thermal ABC-type ALD of CoSi2 (A = Co(CO)3(NO), B = SiH4, C = H2) on Co/Si-terminated CoSi2(110) (doses: 10 Pa for 2 s then 100 Pa for 10 s then 100 Pa for 10 s, with 5 s purges) was studied in a mean-field microkinetic model on r2SCAN+rVV10//rev-vdW-DF2 (worse than guessing on published processes) (remark: this model missed its lab check; the model has no sink for the precursor's carbon, so any that stays limits growth; saturation is unsure, as dense layers rebuild the surface; no growth of CoSi2, with solid Si3N4 favoured; that may be false, as this functional puts deposition too far uphill), where its net Co growth per cycle (100 °C) equals 0.00 atoms/nm², its net Si growth per cycle (100 °C) equals 0.00 atoms/nm², its net Co growth per cycle (200 °C) equals 0.012 atoms/nm² and its net Si growth per cycle (200 °C) equals 0.025 atoms/nm².